First-principles data

DFT-r2SCAN predicts that NbTi4C4N [Imm2, orthorhombic] has a calculated E_g of 0.00 eV. DFT-r2SCAN gives alpha-SrCN2 [Pnma] an electron DOS mass of 0.68 m0, a m*_e along the lightest axis of 0.52 m0, a heaviest principal electron mass of 0.93 m0, an energy of the next band above the CBM at the same k-point, relative to the CBM of 0.65 eV, a density of states effective mass of holes m_dh of 3.47 m0 and a m_h* along the lightest direction of 0.89 m0. r²SCAN+rVV10 predicts that Au4Cs [P63/mmc, hexagonal] has a total magnetic moment per atom of 0.00 μB per atom. DFT-HSE06 gives K2GeO3 [Cmc21] a calculated min. direct gap of 5.03 eV. DFT-r2SCAN gives TiSr2GeO6 [P4/mmm, tetragonal] (remark: without LO-TO splitting) a highest-frequency Γ mode without LO–TO splitting of 754 cm-1. r²SCAN+rVV10 gives SnSrK [P63/mmc, hexagonal] a calculated density of 3.70 g/cm3, an atomization energy per atom of 2.54 eV atom⁻¹ and a D(E_F) of 0.726 per eV per atom. r²SCAN, from the optical spectrum gives Zr2SeS2 [Immm, orthorhombic] an intraband plasma energy ħω_p of 4.54 eV. DFT-r2SCAN predicts that NaCaBO3 [P213] has a calculated min. direct gap of 4.35 eV. DFT-r2SCAN gives Pd2YLiAs2 [P63/mmc, hexagonal] an energy relative to the most stable decomposition products of 12 meV per atom and a D(E_F) of 0.37 per eV per atom. DFT-HSE06 predicts that ZnCaK4Te4 [I222, orthorhombic] has a calculated min. direct gap of 3.07 eV. r²SCAN+rVV10 predicts that Bi10In13K4 [I-43m, cubic] has a calculated density of 6.35 g/cm3, an energy relative to the most stable decomposition products of 14 meV per atom, an atomization energy per atom of 2.53 eV atom⁻¹ and a D(E_F) of 0.23 per eV per atom. DFT-PBEsol gives Au5Ca [F-43m, cubic] an ω_log of 5.2 meV, a London penetration depth λ_L in the clean limit of 53 nm, an intrinsic coherence length ξ_0 of 4410 nm and a twice the first moment of the Eliashberg function α²F(ω) of 24 meV². DFT-r2SCAN gives K2O2 [P-62m, hexagonal] a hydrostatic piezoelectric charge coefficient of 0.0 pC/N, a maximum shear piezoelectric coefficient of 11.9 pC/N and a largest squared coupling factor of the thickness-shear mode of 4.0 %. r²SCAN with independent particles and G0W0's gap predicts that Y2CaGeCl4 [P-3m1, trigonal] (gap: G0W0, wavelength: 1064, thickness: 500) has an independent-particle electronic dielectric constant of 6.65. r²SCAN+rVV10 gives CdGe5Te6 [P3m1] a total magnetic moment per atom of 0.00 μB per atom. DFT-r2SCAN predicts that Cd2CaSb2 [P-3m1, trigonal] has a calculated density of 5.84 g/cm3, an energy relative to the most stable decomposition products of -61 meV per atom and an atomization energy per atom of 2.46 eV atom⁻¹. DFT-r2SCAN gives RhPtZn2 [Fm-3m] a total magnetic moment per atom of 0.00 μB per atom. r²SCAN+rVV10 predicts that CuSrLiO3 [Amm2, orthorhombic] has an average volume per atom of 12.6 Å³/atom. r²SCAN+rVV10, from the optical spectrum gives Li2C6I [R3m, rhombohedral] an intraband plasma energy ħω_p of 4.30 eV. r²SCAN, of the electrons alone gives PbTlSCl [P-1, triclinic] a birefringence magnitude of 0.242 and an optical refractive index of 2.698. r²SCAN+D4 gives AuBiTe [P3m1, trigonal] an E_form of -0.11 eV atom⁻¹. DFT-r2SCAN gives NpScRb2O6 [Fm-3m, cubic] a calculated E_g of 1.23 eV. DFT-r2SCAN gives SrIBr [Pbcm, orthorhombic] an optical dielectric constant of 3.62. r²SCAN+rVV10 predicts that Cd2BF4As [P212121, orthorhombic] has an average volume per atom of 18.3 Å³/atom.